compound, symmetry, system, method, remark, theoretical electronic band gap [eV]
PmS2, "P2_1/c, No. 14", start: r²SCAN, GW (G₀W₀@r2SCAN), 4f levels left out, 1.41
SSb2Te2, "R-3m, No. 166", -, optB86b-vdW, without spin-orbit coupling, 0.00